{"compound": "RbK2H2F", "space_group": "I4/mmm", "system": "(001) surface, 8.4 Å film", "method": "PBEsol", "valence band maximum below the vacuum level [eV]": 3.95}
{"compound": "scandium oxyiodide", "system": "nanosheet", "method": "vdW-DF-cx", "valence band maximum below the vacuum level [eV]": 5.81}